First-principles data

According to DFT-r2SCAN, Sr$_{2}$MgPt$_{4}$Ga$_{3}$ (P$\bar{4}$m2) has a mean Bader basin volume (Sr) of 17.8 Å³, a mean Bader basin volume (Mg) of 6.1 Å³, a mean Bader basin volume (Pt) of 27.4 Å³ and a mean Bader basin volume (Ga) of 15.7 Å³.
According to DFT-r2SCAN, ScRh$_{3}$Ga$_{2}$ (Cmmm) has an interband ε2 (3 eV) of 15 and an interband ε2 (5 eV) of 14.
According to DFT-r2SCAN, V$_{2}$CrPd$_{9}$ (P4/mmm) has a volume of 14.7 Å³ per atom.
According to r²SCAN + SOC, Fr$_{2}$CaH$_{4}$ (I4/mmm) has a valence spin splitting of 0.00 meV, a valence spin splitting coefficient α of 0.00 eV Å, a conduction spin splitting of 0.00 meV and a conduction spin splitting coefficient α of 0.00 eV Å.
At the DFT-r2SCAN level, Sc$_{2}$Pd$_{2}$Ga$_{3}$Al (Cm) shows a permittivity at 633 nm (ε1) of -1.3 and a permittivity at 633 nm (ε2) of 20.
According to DFT-r2SCAN, gadolinium-155 Mössbauer spectra of GdNiAl (P$\bar{6}$2m) has an isomer shift against a source in SmPd3 (Gd) of 0.21 mm/s, a quadrupole coupling (Gd) of 3.54 mm/s, a field gradient Vzz (Gd) of 8.03 ×10²¹ V/m² and a field gradient's asymmetry (Gd) of 0.74.
According to r²SCAN+rVV10, C$_{16}$H$_{18}$O$_{2}$S (P2$_{1}$) has an energy above hull of 170 meV/atom, a cohesive energy of 4.83 eV/atom and a density of 1.35 g/cm³.
At the DFT-r2SCAN level, Ti2NbP2 (P4/mbm) shows a quadrupole coupling size (Nb) of 32.8 MHz, a highest NQR line (Nb) of 5.47 MHz, a field gradient Vzz (P) of 4.02 ×10²¹ V/m² and a field gradient's asymmetry (P) of 0.42.
At the r²SCAN+rVV10 level, RbAtBr$_{4}$ (C2/c) shows a volume of 36.3 Å³ per atom.
At the r²SCAN+rVV10 level, Y2Se3 (Fddd) shows an elastic constant (C44) of 23.2 GPa, an elastic constant (C55) of 37.1 GPa and an elastic constant (C66) of 25.8 GPa.
At the DFT-r2SCAN level, Ca$_{6}$Pt$_{5}$Au (Immm) shows an absorption of a small sphere in water (400 to 700 nm) of 28 μm²/μm³ and an absorption of a small sphere in water (700 to 1350 nm) of 3.1 μm²/μm³.
According to DFT-r2SCAN, Ca$_{2}$Cu$_{3}$AlGe$_{4}$ (P$\bar{4}$m2) has a volume of 17.7 Å³ per atom.
According to r²SCAN+rVV10, SrAu$_{2}$Te$_{2}$ (I4$_{1}$/amd) has a nearest neighbours (Au–Te) of 2.59 Å and a nearest neighbours (Sr–Te) of 3.32 Å.
At the r²SCAN+rVV10 level, C15H14Br2N2O3 (P-1) shows a theoretical band gap of 2.54 eV.
At the DFT-r2SCAN level, V$_{6}$GaSb (Pm$\bar{3}$) shows a formation energy of -0.23 eV per atom.
According to DFT-r2SCAN, Zr$_{4}$O$_{5}$N$_{2}$ (I4cm) has a mean electron effective mass of 0.86 electron masses.